Calculations on an O atom (bonded to 4 In; 3.70 Å from the defect) at an O vacancy (charge +2; the missing O was bonded to 3 In and 1 Ga; nearest metals In at 2.4 Å, In at 2.4 Å, Ga at 2.5 Å, In at 2.6 Å and Ga at 3.1 Å) in amorphous In-Ga oxide (In:Ga = 1:1) with HSE06 on r²SCAN geometries (remark: such values missed their lab check; a learned potential made the glass; includes a lasting rearrangement of the glass) yield a ¹⁷O quadrupolar coupling constant C_Q of -1.04 MHz.

Calculations on an O atom (bonded to 2 In and 1 Ga; 3.05 Å from the defect) at an O vacancy holding two H (charge +2; as one H on metal and a hydroxyl; the missing O was bonded to 4 In; nearest metals In at 2.1 Å, In at 2.2 Å, In at 2.5 Å, In at 2.6 Å and Ga at 3.6 Å) in amorphous indium gallium oxide with an atomic In:Ga ratio of 2:1 with LAK on r²SCAN geometries (remark: such values missed their lab check; a learned potential made the glass) yield a ¹⁷O quadrupolar coupling constant C_Q of -4.03 MHz.

With LAK on r²SCAN geometries, we obtain for an O atom (bonded to 4 Zn at 1.93 to 2.08 Å) in amorphous gallium zinc oxide with an atomic Ga:Zn ratio of 1:5 (quenched structure 3, no defects) (remark: such values missed their lab check; a learned potential made the glass) a ¹⁷O quadrupolar coupling constant C_Q of 2.00 MHz.

With LAK on r²SCAN geometries, we obtain for an O atom (bonded to 1 In and 2 Ga at 1.81 to 2.08 Å) in amorphous In-Ga-Zn oxide (In:Ga:Zn = 1:4:1) (defect-free, quenched sample 6) (remark: such values missed their lab check; a learned potential made the glass) a ¹⁷O quadrupolar coupling constant C_Q of 4.09 MHz.

With r²SCAN with semicore states, we obtain for an O atom (bonded to 2 In and 1 Ga at 1.83 to 2.20 Å) in amorphous indium gallium oxide with an atomic In:Ga ratio of 3:1 (quenched structure 6, no defects) (remark: such values missed their lab check; a learned potential made the glass; the sign means little, as η is near 1) a ¹⁷O quadrupolar coupling constant C_Q of -3.51 MHz.

With r2SCAN meta-GGA, we obtain for an O atom (bonded to 3 Ga; 3.23 Å from the defect) at interstitial H (charge -1; as a hydroxyl; nearest metals Ga at 2.5 Å, Zn at 2.6 Å, Ga at 2.7 Å, Zn at 2.8 Å and Ga at 3.0 Å) in amorphous gallium zinc oxide with an atomic Ga:Zn ratio of 5:1 (remark: such values missed their lab check; a learned potential made the glass; metals trap two of the electrons) a ¹⁷O quadrupolar coupling constant C_Q of 5.12 MHz and an asymmetry η_Q of the quadrupole coupling tensor of 0.16.

Calculations on an O atom (bonded to 1 In and 2 Ga; 4.00 Å from the defect) at an O vacancy (charge 0; the missing O was bonded to 3 Ga; nearest metals Ga at 1.4 Å, Ga at 1.7 Å, Ga at 2.1 Å, Ga at 3.1 Å and Ga at 3.6 Å) in amorphous indium gallium oxide with an atomic In:Ga ratio of 1:5 with HSE06 on r²SCAN geometries (remark: such values missed their lab check; a learned potential made the glass) yield a ¹⁷O quadrupolar coupling constant C_Q of 4.91 MHz.

Calculations on an O atom (bonded to 2 In and 1 Zn; to 3 In and 1 Zn without the defect; 3.40 Å from the defect) at interstitial H (charge +1; as a hydroxyl; nearest metals In at 2.6 Å, In at 2.6 Å, In at 2.6 Å, Zn at 2.7 Å and Zn at 3.0 Å) in a-InGaZnO4 (cooling rate 3 K/ps) with HSE06 on r²SCAN geometries (remark: such values missed their lab check; a learned potential made the glass; the sign means little, as η is near 1) yield a ¹⁷O quadrupolar coupling constant C_Q of -3.17 MHz.

With r2SCAN meta-GGA, we obtain for an O atom (bonded to 3 In; 3.38 Å from the defect) at an O vacancy (charge +2; the missing O was bonded to 3 In; nearest metals In at 2.0 Å, In at 2.5 Å, In at 3.4 Å, In at 3.5 Å and In at 3.7 Å) in amorphous In-Zn oxide (In:Zn = 2:1) (remark: such values missed their lab check; a learned potential made the glass) a ¹⁷O quadrupolar coupling constant C_Q of 4.27 MHz and an asymmetry η_Q of the quadrupole coupling tensor of 0.71.

With r2SCAN meta-GGA, we obtain for an O atom (bonded to 2 Ga and 1 Zn; 2.72 Å from the defect) at interstitial H (charge -1; as a hydroxyl; nearest metals Ga at 2.4 Å, Zn at 2.5 Å, Zn at 2.6 Å, Zn at 2.6 Å and Ga at 2.7 Å) in amorphous gallium zinc oxide with an atomic Ga:Zn ratio of 2:1 (remark: such values missed their lab check; a learned potential made the glass; metals trap two of the electrons; includes a lasting rearrangement of the glass) a ¹⁷O quadrupolar coupling constant C_Q of 3.79 MHz and an asymmetry η_Q of the quadrupole coupling tensor of 0.35.

With r2SCAN meta-GGA, we obtain for an O atom (bonded to 3 Ga and 1 Zn; 3.32 Å from the defect) at an O vacancy (charge +2; the missing O was bonded to 2 Ga and 1 Zn; nearest metals Zn at 1.8 Å, Ga at 2.0 Å, Ga at 2.4 Å, Ga at 3.0 Å and Zn at 3.2 Å) in amorphous gallium zinc oxide with an atomic Ga:Zn ratio of 1:1 (remark: such values missed their lab check; a learned potential made the glass) a ¹⁷O quadrupolar coupling constant C_Q of 2.88 MHz and an asymmetry η_Q of the quadrupole coupling tensor of 0.54.

Calculations on an O atom (bonded to 2 In and 1 Ga; to 3 In and 1 Ga without the defect; 1.56 Å from the defect) at interstitial H (charge -1; as a hydroxyl; nearest metals In at 2.5 Å, In at 2.5 Å, In at 2.5 Å, Ga at 2.9 Å and Ga at 3.1 Å) in amorphous indium gallium oxide with an atomic In:Ga ratio of 1:2 with LAK on r²SCAN geometries (remark: such values missed their lab check; a learned potential made the glass; metals trap two of the electrons, and in HSE06 such forms are almost never as stable as charge +1; includes a lasting rearrangement of the glass) yield a ¹⁷O quadrupolar coupling constant C_Q of 3.69 MHz.

With HSE06 on r²SCAN geometries, we obtain for an O atom (bonded to 2 In and 2 Zn; 3.16 Å from the defect) at interstitial H (charge -1; as a hydroxyl; nearest metals Zn at 2.4 Å, Ga at 2.4 Å, Zn at 2.4 Å, Zn at 2.7 Å and Ga at 3.1 Å) in amorphous In-Ga-Zn oxide (In:Ga:Zn = 2:1:3) (remark: such values missed their lab check; a learned potential made the glass; it may ionize in a larger cell; metals trap two of the electrons, and in HSE06 such forms are almost never as stable as charge +1) a ¹⁷O quadrupolar coupling constant C_Q of 1.59 MHz.

Calculations on an O atom (bonded to 4 Ga; 2.63 Å from the defect) at an O vacancy (charge 0; the missing O was bonded to 1 In, 2 Ga and 1 Zn; nearest metals In at 1.6 Å, Ga at 1.7 Å, Ga at 2.3 Å, Zn at 2.8 Å and Ga at 3.4 Å) in amorphous InGaZnO_x (In/Ga/Zn molar ratio 2/3/1) with HSE06 on r²SCAN geometries (remark: such values missed their lab check; a learned potential made the glass; the sign means little, as η is near 1) yield a ¹⁷O quadrupolar coupling constant C_Q of -3.49 MHz.

Calculations on an O atom (bonded to 4 Zn; 3.46 Å from the defect) at interstitial H (charge -1; as H on metal; nearest metals Zn at 1.7 Å, Zn at 1.7 Å, Zn at 1.9 Å, Zn at 3.1 Å and Zn at 3.2 Å) in amorphous indium zinc oxide with an atomic In:Zn ratio of 1:5 with LAK on r²SCAN geometries (remark: such values missed their lab check; a learned potential made the glass; usually not the lowest form at this charge; the sign means little, as η is near 1) yield a ¹⁷O quadrupolar coupling constant C_Q of -2.08 MHz.

Calculations on an O atom (neighbours Ga at 1.88 Å (which has 4 O), Ga at 1.95 Å (5 O), In at 2.18 Å (6 O), Zn at 2.22 Å (5 O); 3.56 Å from the defect) at interstitial H (charge -1; as H on metal; nearest metals Ga at 1.6 Å, Zn at 1.8 Å, Ga at 2.9 Å, Ga at 3.2 Å and In at 3.4 Å) in amorphous In-Ga-Zn oxide (In:Ga:Zn = 3:2:1) with LAK on r²SCAN geometries (remark: such values missed their lab check; a learned potential made the glass; usually not the lowest form at this charge) yield a ¹⁷O quadrupolar coupling constant C_Q of 3.43 MHz and an asymmetry η_Q of the quadrupole coupling tensor of 0.66.

With r2SCAN meta-GGA, we obtain for an O atom (bonded to 3 In and 1 Zn; 3.32 Å from the defect) at interstitial H (charge +1; as a hydroxyl; nearest metals In at 2.7 Å, Zn at 2.7 Å, In at 2.8 Å, In at 2.9 Å and In at 3.2 Å) in amorphous indium zinc oxide with an atomic In:Zn ratio of 5:1 (remark: such values missed their lab check; a learned potential made the glass; includes a lasting rearrangement of the glass) a ¹⁷O quadrupolar coupling constant C_Q of 2.33 MHz and an asymmetry η_Q of the quadrupole coupling tensor of 0.41.

With HSE06 on r²SCAN geometries, we obtain for an O atom (neighbours Ga at 1.84 Å (which has 4 O), In at 2.02 Å (6 O), In at 2.10 Å (6 O); 2.98 Å from the defect) at an O vacancy (charge 0; the missing O was bonded to 2 Ga and 1 Zn; nearest metals Ga at 1.5 Å, Ga at 1.7 Å, Zn at 2.1 Å, Ga at 3.2 Å and In at 3.5 Å) in amorphous In-Ga-Zn oxide (In:Ga:Zn = 10:1:1) (remark: such values missed their lab check; a learned potential made the glass; it may ionize in a larger cell) a ¹⁷O quadrupolar coupling constant C_Q of 5.40 MHz and an asymmetry η_Q of the quadrupole coupling tensor of 0.65.

With LAK on r²SCAN geometries, we obtain for an O atom (bonded to 3 In; 3.52 Å from the defect) at interstitial H (charge -1; as a hydroxyl; nearest metals Zn at 2.5 Å, In at 2.6 Å, In at 2.8 Å, Zn at 2.8 Å and In at 3.5 Å) in amorphous In-Zn oxide (In:Zn = 1:1) (remark: such values missed their lab check; a learned potential made the glass; it may ionize in a larger cell; metals trap two of the electrons, and in HSE06 such forms are almost never as stable as charge +1; includes a lasting rearrangement of the glass) a ¹⁷O quadrupolar coupling constant C_Q of 5.31 MHz.

With LAK on r²SCAN geometries, we obtain for an O atom (bonded to 3 In; 3.75 Å from the defect) at an O vacancy (charge +2; the missing O was bonded to 4 In; nearest metals In at 2.1 Å, In at 2.1 Å, In at 2.6 Å, In at 3.0 Å and In at 3.5 Å) in a-In2O3 (remark: such values missed their lab check; a learned potential made the glass) a ¹⁷O quadrupolar coupling constant C_Q of 4.78 MHz.

With HSE06 on r²SCAN geometries, we obtain for an O atom (bonded to 1 In and 3 Zn; 3.40 Å from the defect) at an O vacancy with one H 3.0 Å away (charge -1; as H on metal; the missing O was bonded to 1 In and 3 Zn; the metals nearest to the vacant site are Zn at 1.4 Å, Zn at 1.5 Å, In at 2.1 Å, Zn at 2.5 Å and Zn at 3.2 Å) in amorphous indium zinc oxide with an atomic In:Zn ratio of 1:3 (remark: such values missed their lab check; a learned potential made the glass; it may ionize in a larger cell; metals trap two of the electrons, and in HSE06 such forms are almost never as stable as charge +1) a ¹⁷O quadrupolar coupling constant C_Q of -1.47 MHz.

With r2SCAN meta-GGA, we obtain for an O atom (bonded to 3 Ga; 3.89 Å from the defect) at interstitial H (charge +1; as a hydroxyl; nearest metals Ga at 2.5 Å, Ga at 2.5 Å, Ga at 2.8 Å, Ga at 2.9 Å and Ga at 3.2 Å) in a-Ga2O3 (remark: such values missed their lab check; a learned potential made the glass; includes a lasting rearrangement of the glass) a ¹⁷O quadrupolar coupling constant C_Q of 4.40 MHz and an asymmetry η_Q of the quadrupole coupling tensor of 0.76.